| formula | space group | method | remark | result |
|---|---|---|---|---|
| Co3 O8 Zn2 | P63mc | DFT-HSE06 | - | maximum absolute local magnetic moment on Co (atomic-sphere integration) 0.82 μB; maximum absolute local magnetic moment on O (atomic-sphere integration) 0.18 μB |
| 12H-Na2Ba6Mn2Ru2O17 | - | DFT-HSE06 | - | maximum absolute local magnetic moment on Mn (atomic-sphere integration) 1.55 μB; maximum absolute local magnetic moment on Ru (atomic-sphere integration) 1.49 μB; maximum absolute local magnetic moment on O (atomic-sphere integration) 0.20 μB |
| Co1 Mg6 O8 Zn1 | P4/mmm | DFT-HSE06 | - | maximum absolute local magnetic moment on Co (atomic-sphere integration) 2.60 μB |
| Co1 O8 P2 Sr1 | R-3 | DFT-HSE06 | - | maximum absolute local magnetic moment on Co (atomic-sphere integration) 0.97 μB |
| Cr4V2O9 | P-3c1 | DFT-HSE06 | - | maximum absolute local magnetic moment on Cr (atomic-sphere integration) 2.44 μB; maximum absolute local magnetic moment on V (atomic-sphere integration) 1.50 μB |
| O12 Tm5 V2 | C2/m | DFT-HSE06 | 4f moments left out | maximum absolute local magnetic moment on V (atomic-sphere integration) 0.41 μB |
| Sr3FeSb2O9 | C2/m | DFT-HSE06 | - | maximum absolute local magnetic moment on Fe (atomic-sphere integration) 3.38 μB |
| Ba2 Ir3 O10 | C2/m | DFT-HSE06 | - | maximum absolute local magnetic moment on Ir (atomic-sphere integration) 0.97 μB; maximum absolute local magnetic moment on O (atomic-sphere integration) 0.47 μB |
| MnPuF6 | Fm-3m | DFT-HSE06 | - | maximum absolute local magnetic moment on Mn (atomic-sphere integration) 4.20 μB; maximum absolute local magnetic moment on Pu (atomic-sphere integration) 3.64 μB |
| SrRhOsO6 | P312 | DFT-HSE06 | - | maximum absolute local magnetic moment on Os (atomic-sphere integration) 0.51 μB |
| Ba2CuMn2F14 | C2/c | DFT-HSE06 | - | maximum absolute local magnetic moment on Mn (atomic-sphere integration) 2.49 μB; maximum absolute local magnetic moment on Cu (atomic-sphere integration) 0.79 μB |
| Cr1 Ga1 O6 W1 | P42nm | DFT-HSE06 | - | maximum absolute local magnetic moment on Cr (atomic-sphere integration) 2.44 μB |
| Mn1 O10 Si4 Zn1 | P4/ncc | DFT-HSE06 | - | maximum absolute local magnetic moment on Mn (atomic-sphere integration) 4.23 μB |
| Ba4 Ga1 Ir2 O10 | Cmc21 | DFT-HSE06 | - | maximum absolute local magnetic moment on Ir (atomic-sphere integration) 0.58 μB; maximum absolute local magnetic moment on O (atomic-sphere integration) 0.13 μB |
| Cu2 O19 Rb2 Si8 | P21/m | DFT-HSE06 | - | maximum absolute local magnetic moment on Cu (atomic-sphere integration) 0.76 μB |
| F6 Fr2 Rb3 | C2/m | DFT-HSE06 | - | maximum absolute local magnetic moment on F (atomic-sphere integration) 0.16 μB |
| F12 K1 Mg3 Rb4 | Im-3m | DFT-HSE06 | - | maximum absolute local magnetic moment on F (atomic-sphere integration) 0.10 μB |
| Mo1 Rb2 S1 Se2 | C2/m | DFT-HSE06 | - | maximum absolute local magnetic moment on Mo (atomic-sphere integration) 0.67 μB |
| Mg1 Mn1 O12 V4 | P1 | DFT-HSE06 | - | maximum absolute local magnetic moment on Mn (atomic-sphere integration) 3.36 μB; maximum absolute local magnetic moment on V (atomic-sphere integration) 0.70 μB |
| F7 Rb3 Rh1 | Cm | DFT-HSE06 | - | maximum absolute local magnetic moment on Rh (atomic-sphere integration) 0.62 μB |
| K2AgF4 | P21/c | DFT-HSE06 | - | maximum absolute local magnetic moment on Ag (atomic-sphere integration) 0.61 μB |
| Cu7 O19 V6 | P-1 | DFT-HSE06 | - | maximum absolute local magnetic moment on Cu (atomic-sphere integration) 0.73 μB |
| Ba2 Cu1 O8 Pt1 Y2 | Pnma | DFT-HSE06 | - | maximum absolute local magnetic moment on Cu (atomic-sphere integration) 0.73 μB |
| As2 Cu1 Fe2 H2 O10 | P-1 | DFT-HSE06 | - | maximum absolute local magnetic moment on Fe (atomic-sphere integration) 3.93 μB; maximum absolute local magnetic moment on Cu (atomic-sphere integration) 0.72 μB; maximum absolute local magnetic moment on O (atomic-sphere integration) 0.31 μB |